When NaBiF6 in Fm-3m is calculated with DFT-r2SCAN, the formation energy is -2.33 eV/atom.
When As3 Ba1 Co1 Ni4 in Cmcm, no. 63 is calculated with DFT-r2SCAN, the formation energy is -0.49 eV/atom.
We ran DFT-r2SCAN on Ni3Pd3BAs2 in P-62m and found that its formation energy is -0.27 eV/atom.
We ran r²SCAN+rVV10 on Sn2SbSe2I3 in C2/m and found that its formation energy is -0.44 eV/atom.
In experiments on H1 Ni1 O2 (phase not stated), the formation enthalpy is -391.2 kJ/mol (298 K). We ran r²SCAN+U on H1 Ni1 O2 in C2/c, no. 15 and found that its formation energy is -1.02 eV/atom.
When NbBr3F2 in I-4 is calculated with r²SCAN+rVV10, the formation energy is -1.92 eV/atom.
We ran DFT-PBE on Cr1 F6 Na1 V1 in P42nm, no. 102 and found that its formation energy is -2.65 eV/atom.
Measurements on La2(CN2)3 (phase not stated) find a formation enthalpy of -229 kcal/mol (298 K). We ran DFT-r2SCAN on La2(CN2)3 in C2/m and found that its formation energy is -0.88 eV/atom.
We ran r²SCAN+U on Cr1 Cs1 F3 in P4/mbm, no. 127 and found that its formation energy is -2.87 eV/atom.
When C1 Ca2 Sb2 Sc2 in I4/mmm, no. 139 is calculated with r²SCAN+rVV10, the formation energy is -1.13 eV/atom.
When Ag1 Lu1 Se1 Te1 in P212121, no. 19 is calculated with r²SCAN+D4, the formation energy is -1.16 eV/atom.
As measured, Cl6 Cs1 Ta1 (phase not stated) has a formation enthalpy of -1410 kJ/mol (single crystal, 298 K). We ran HSEsol on Cl6 Cs1 Ta1 in C2/c, no. 15 and found that its formation energy is -1.73 eV/atom.
In the lab, Ag1 Cd1 (Pm-3m) shows a formation enthalpy of -10.9 kJ/mol (298 K). We ran DFT-r2SCAN on Ag1 Cd1 in R-3, no. 148 and found that its formation energy is 0.03 eV/atom.
We ran DFT-PBE on Ag1 Na3 S2 in Ibam, no. 72 and found that its formation energy is -0.88 eV/atom.
When Ca1 Li2 S4 Sn1 in I-42m, no. 121 is calculated with r²SCAN+rVV10, the formation energy is -1.38 eV/atom.
We ran DFT-r2SCAN on In1 Pd2 Th1 in P63/mmc, no. 194 and found that its formation energy is -0.82 eV/atom.
We ran DFT-r2SCAN on ScThTe2 in P63/mmc and found that its formation energy is -1.28 eV/atom.
Measurements on Cs2MoCl6 (Fm-3m) find a formation enthalpy of -1512 kJ/mol (single crystal, 298 K). When vacancy-ordered double perovskite Cs2MoCl6 is calculated with r²SCAN+U, the formation energy is -1.73 eV/atom.
When CuVCl3 in R-3c is calculated with r²SCAN+U, the formation energy is -1.15 eV/atom.
When Cr3 Li2 O8 V1 in P4332, no. 212 is calculated with r²SCAN+U, the formation energy is -2.38 eV/atom.
When As2 Eu5 Te1 in I4/mcm, no. 140 is calculated with DFT-PBE, the formation energy is -1.17 eV/atom.
When Ba1 Fe1 I1 O1 S1 in C2/m, no. 12 is calculated with DFT-r2SCAN, the formation energy is -1.73 eV/atom.
When Ga1 Ge2 Li4 Ni3 in R3m, no. 160 is calculated with DFT-r2SCAN, the formation energy is -0.36 eV/atom.
We ran DFT-r2SCAN on Au5 K3 Si2 in P-3m1, no. 164 and found that its formation energy is -0.38 eV/atom.